Calculated properties

vdW-DF2 gives orthorhombic WVO4 in No. 65 (no spin) a density of states within about 0.4 eV of the Fermi level of 0.733 states/eV per atom and an energy relative to the ferromagnetic start of 342.8 meV per V atom.
SCAN gives monoclinic TaWReAsP2 in No. 8 a density of states within about 0.4 eV of the Fermi level of 0.463 states/eV per atom.
DFT (PBE) gives orthorhombic AuCuAl4 in No. 66 a density of states within about 0.4 eV of the Fermi level of 0.348 states/eV per atom.
DFT (PBEsol) predicts that orthorhombic VCo2NiSi2 in No. 31 has a density of states within about 0.4 eV of the Fermi level of 0.991 states/eV per atom.
DFT (PBE) predicts that monoclinic Pt8GeSi3 in No. 10 (+1% biaxial strain in the (001) plane) has a density of states within about 0.4 eV of the Fermi level of 0.289 states/eV per atom, an energy relative to the unstrained cell of 3.070 meV/atom and a mean in-plane stress, positive in tension of 2.952 GPa.
rSCAN predicts that orthorhombic HfZrN2 in No. 43 has a density of states within about 0.4 eV of the Fermi level of 0.239 states/eV per atom.
DFT (PBEsol) gives Sc4Co7Ge6 in Im-3m (+0.8% uniaxial strain along [111]) a density of states within about 0.4 eV of the Fermi level of 0.591 states/eV per atom.
DFT (PBE) predicts that monoclinic ScRh6C2Se2 in No. 6 has a density of states within about 0.4 eV of the Fermi level of 0.598 states/eV per atom.
DFT (PBE) gives monoclinic Hg4Cr2As3I3 in No. 6 (spins ferromagnetic) a density of states within about 0.4 eV of the Fermi level of 0.234 states/eV per atom, a spin polarisation near the Fermi level of 70.71 % and a largest spin moment on one atom of 3.515 μB.
DFT (PBE) predicts that tetragonal In5Bi3 in No. 140 (at 1 GPa) has a density of states within about 0.4 eV of the Fermi level of 0.523 states/eV per atom.
rev-vdW-DF2 gives orthorhombic WTiMo2Te8 in No. 25 (-1.5% uniaxial strain along [100]) a density of states within about 0.4 eV of the Fermi level of 0.458 states/eV per atom, an energy relative to the unstrained cell of 1.744 meV/atom and a uniaxial stress, positive in tension of -1.149 GPa.
r2SCAN meta-GGA gives Ti4Ta3VC8 in C2/m (+2.4% uniaxial strain along [001], other dimensions held) (remark: doubtful: the average over energy may be far from the value at the Fermi level itself, and can even change the other way) a density of states within about 0.4 eV of the Fermi level of 0.340 states/eV per atom.
DFT (PBE) predicts that tetragonal Ta5Nb5Si6 in No. 82 (+2.4% biaxial strain in the (001) plane, other dimensions held) has a density of states within about 0.4 eV of the Fermi level of 0.421 states/eV per atom, an energy relative to the unstrained cell of 26.37 meV/atom and a mean in-plane stress, positive in tension of 10.57 GPa.
PBE+D3(BJ) predicts that monoclinic GaB3N2P2 in No. 8 (+2% biaxial strain in the (001) plane) has a density of states within about 0.4 eV of the Fermi level of 0.098 states/eV per atom and a mean in-plane stress, positive in tension of 5.941 GPa.
SCAN predicts that monoclinic Sn5SbAs6 in No. 8 (+1% biaxial strain in the (100) plane) has a density of states within about 0.4 eV of the Fermi level of 0.369 states/eV per atom.
DFT (PBEsol) gives hexagonal KCo2Hg9 in No. 191 (+2% uniaxial strain along [1-100]) a density of states within about 0.4 eV of the Fermi level of 0.720 states/eV per atom, a spin polarisation near the Fermi level of -56.34 % and a largest spin moment on one atom of 1.366 μB.
DFT (PBEsol) gives trigonal AuAgSn2 in No. 156 (on the lattice of AuCuSn2) a density of states within about 0.4 eV of the Fermi level of 0.307 states/eV per atom.
vdW-DF-cx predicts that rhombohedral Ti5Nb2C3N4 in No. 160 (at 8 GPa) has a density of states within about 0.4 eV of the Fermi level of 0.332 states/eV per atom.
r2SCAN meta-GGA gives WSiC2 in Cm (-2.4% biaxial strain in the (001) plane) a density of states within about 0.4 eV of the Fermi level of 0.305 states/eV per atom, an energy relative to the unstrained cell of 22.23 meV/atom and a mean in-plane stress, positive in tension of -12.85 GPa.
DFT (PBEsol) gives CoNiSi4 in C2/m (+1.5% biaxial strain in the (001) plane, other dimensions held) a density of states within about 0.4 eV of the Fermi level of 0.198 states/eV per atom and a mean in-plane stress, positive in tension of 5.769 GPa.
r2SCAN meta-GGA gives monoclinic WV3SeTe7 in No. 6 a density of states within about 0.4 eV of the Fermi level of 0.618 states/eV per atom.
revTPSS predicts that hexagonal Mg5Hg3 in No. 193 (remark: doubtful) has a density of states within about 0.4 eV of the Fermi level of 0.311 states/eV per atom.
DFT (PBEsol) predicts that λ-Fe2W (remark: doubtful) has a density of states within about 0.4 eV of the Fermi level of 1.127 states/eV per atom, a spin polarisation near the Fermi level of 8.20 % and a largest spin moment on one atom of 1.169 μB.
DFT (PBE) predicts that tetragonal Mn3SnN in No. 115 has a density of states within about 0.4 eV of the Fermi level of 0.889 states/eV per atom and a largest spin moment on one atom of 2.183 μB. Experiment gives Mn3SnN (T1 tetragonal (c/a > 1)) an ordered moment of 3.5 μB (for Mn, Mn(III) site, approximate, preliminary data, neutron diffraction).